Simulation summary

Calculations on gallium-doped wurtzite Al₀.₇₅Sc₀.₂₅N (8.33% of cation sites) (stress-free, one quasi-random Al32Sc12Ga4N48 cell, single domain) with DFT-LDA (remark: not checked against measurements) yield an elastic constant C11 of 324 GPa, an elastic constant C12 of 154 GPa, an elastic constant C13 of 135 GPa, an elastic constant C33 of 240 GPa and an elastic constant C44 of 99 GPa.
Calculations on wurtzite-type GaN with lithium substituted on 8.33% and hafnium on 16.7% of the cation sites (stress-free, one quasi-random Ga36Hf8Li4N48 cell, single domain) with HSE06 hybrid DFT (remark: not checked against measurements) yield an elastic constant C11 of 288 GPa, an elastic constant C12 of 122 GPa, an elastic constant C13 of 103 GPa, an elastic constant C33 of 255 GPa and an elastic constant C44 of 81 GPa.
With r2SCAN meta-GGA, we obtain for wurtzite GaN with Zn on 12.5% of the cation sites and Si on 12.5% of the cation sites (stress-free, one quasi-random Ga36Zn6Si6N48 cell, single domain) (remark: not checked against measurements) an elastic constant C11 of 353 GPa, an elastic constant C12 of 131 GPa, an elastic constant C13 of 97 GPa, an elastic constant C33 of 388 GPa and an elastic constant C44 of 95 GPa.
Calculations on gadolinium-doped wurtzite GaN (16.7% of cation sites) ((0001) film at -2% biaxial strain, one quasi-random Ga40Gd8N48 cell, single domain) with GGA-PBEsol (remark: not checked against measurements) yield an elastic constant C11 of 288 GPa, an elastic constant C12 of 144 GPa, an elastic constant C13 of 116 GPa, an elastic constant C33 of 304 GPa and an elastic constant C44 of 62 GPa.
Calculations on wurtzite Al0.67Sc0.33N with Lu on 2.08% of the cation sites (stress-free, one quasi-random Al31Sc16LuN48 cell, single domain) with r2SCAN meta-GGA (remark: not checked against measurements) yield an elastic constant C11 of 306 GPa, an elastic constant C12 of 146 GPa, an elastic constant C13 of 132 GPa, an elastic constant C33 of 207 GPa and an elastic constant C44 of 102 GPa.
Calculations on polar o-phase ZrO₂ (Pca2_1) doped with Al on 6.25% of cation sites, with 1.56% of the O sites vacant for charge compensation and a further 3.12% vacant uncompensated (stress-free, one quasi-random Zr30Al2O61 cell, single domain, axis 1 the long one and 3 along the polarization as counted from fluorite) with DFT-LDA (remark: not checked against measurements) yield an elastic constant C11 of 356 GPa, an elastic constant C22 of 376 GPa, an elastic constant C33 of 362 GPa, an elastic constant C23 of 134 GPa, an elastic constant C13 of 125 GPa and an elastic constant C12 of 156 GPa.
With r²SCAN+rVV10, we obtain for magnesium-doped ZrO₂ in the polar Pca2_1 phase, Mg on 3.12% of cation sites with compensating V_O on 1.56% of O sites ((111) film at +2% biaxial strain, one quasi-random Zr31MgO63 cell, single domain, axis 1 the long one and 3 along the polarization as counted from fluorite) (remark: not checked against measurements) an elastic constant C11 of 272 GPa, an elastic constant C22 of 360 GPa, an elastic constant C33 of 367 GPa, an elastic constant C23 of 112 GPa, an elastic constant C13 of 74 GPa and an elastic constant C12 of 97 GPa.
With GGA-PBEsol, we obtain for Zn₀.₆₇Mg₀.₃₃O (wurtzite), Al content 12.5% of cation sites, compensating cation vacancies 6.25% of cation sites (stress-free, one quasi-random Zn23Mg16Al6O48 cell, single domain) (remark: not checked against measurements) an elastic constant C11 of 179 GPa, an elastic constant C12 of 100 GPa, an elastic constant C13 of 86 GPa, an elastic constant C33 of 150 GPa and an elastic constant C44 of 41 GPa.
With GGA-PBEsol, we obtain for wurtzite-type AlN with zinc substituted on 16.7% and zirconium on 16.7% of the cation sites ((0001) film at -3% biaxial strain, one quasi-random Al32Zn8Zr8N48 cell, single domain) (remark: not checked against measurements) an elastic constant C11 of 317 GPa, an elastic constant C12 of 160 GPa, an elastic constant C13 of 126 GPa, an elastic constant C33 of 315 GPa and an elastic constant C44 of 67 GPa.
With r²SCAN+rVV10, we obtain for wurtzite-type AlN with zinc substituted on 8.33% and titanium on 8.33% of the cation sites ((0001) film at -1% biaxial strain, one quasi-random Al40Zn4Ti4N48 cell, single domain) (remark: not checked against measurements) an elastic constant C11 of 389 GPa, an elastic constant C12 of 158 GPa, an elastic constant C13 of 119 GPa, an elastic constant C33 of 359 GPa and an elastic constant C44 of 105 GPa.
With HSE06 hybrid DFT, we obtain for (C, O)-codoped wurtzite Al₀.₆₇Sc₀.₃₃N (4.17% and 4.17% of anion sites, respectively) (stress-free, one quasi-random Al32Sc16C2N44O2 cell, single domain) (remark: not checked against measurements) an elastic constant C11 of 313 GPa, an elastic constant C12 of 154 GPa, an elastic constant C13 of 130 GPa, an elastic constant C33 of 208 GPa and an elastic constant C44 of 107 GPa.
Calculations on wurtzite ZnO with Li on 4.17% of the cation sites and B on 4.17% of the cation sites (stress-free, one quasi-random Zn44Li2B2O48 cell, single domain) with r2SCAN meta-GGA (remark: not checked against measurements) yield an elastic constant C11 of 205 GPa, an elastic constant C12 of 121 GPa, an elastic constant C13 of 106 GPa, an elastic constant C33 of 218 GPa and an elastic constant C44 of 40 GPa.